First-principles data

| formula | case | method | remark | dissociation energy at 0 K [eV] |
|---|---|---|---|---|
| gas-phase dissociation ZnMe(OSiMe3)⁻ → ZnMe + OSiMe3⁻ | - | ωB97M-V//ωB97X-D3(BJ) | not checked against measurements; the ion is at best metastable | 1.63 |
| dissociation of Sb(CF₃)⁺ into Sb⁺ and CF₃ in the gas phase | - | ωB97M-V//ωB97X-D3(BJ) | not checked against measurements; an atom's spin-orbit lowering may be too small | 1.73 |
| gas-phase fragmentation [BH₂(NCO)]⁺ → [BH₂]⁺ + NCO | - | ωB97M-V//ωB97X-D3(BJ) | not checked against measurements | 3.52 |
| the gas-phase dissociation CF3CO⁺ → CF3 + CO⁺ | parent molecule: trifluoroacetyl radical | ωB97M-V//ωB97X-D3(BJ) | not checked against measurements | 5.94 |
| the gas-phase dissociation Ge(OEt)4⁺ → Ge(OEt)3 + OEt⁺ (rearranged) | - | ωB97M-V//ωB97X-D3(BJ) | not checked against measurements | 1.02 |
| gas-phase dissociation GeF4(SMe2)⁻ (in loosely held pieces) → GeF3(SMe2)⁻ (as loosely held pieces) + F | - | ωB97M-V//ωB97X-D3(BJ) | not checked against measurements | 2.83 |
| the gas-phase dissociation GeH2(OH)⁻ → GeH2⁻ + OH | - | ωB97M-V//ωB97X-D3(BJ) | not checked against measurements | 3.78 |
| gas-phase dissociation AlMe(CF3)⁺ (rearranged) → Al(CF3)⁺ + CH3 | - | ωB97M-V//ωB97X-D3(BJ) | not checked against measurements | 4.62 |